RPBE run on Co diffusion along the coincidence interface of Ru(0001) with Si-terminated 3C-SiC(111), matched at 4:3 surface cells, rotated by 30°, SiC strained by 1.4% and 1.4% (remark: the same calculation in r2SCAN missed its lab check; an idealized interface) finished: migration barrier of the Co_Ru–V_Ru complex in the [2-1-10] direction = 1.56 eV, migration barrier of the Co_Ru–V_Ru complex in the [01-10] direction = 1.56 eV, barrier to cobalt migration by an interstitial or interstitialcy mechanism along [2-1-10] = 1.00 eV, barrier to cobalt migration by an interstitial or interstitialcy mechanism along [01-10] = 1.00 eV